Compound; Space group; Theory; Calculated minimum direct band gap [eV]
KMnCl3 (potassium manganese chloride); No. 127; DFT-HSE06; 5.55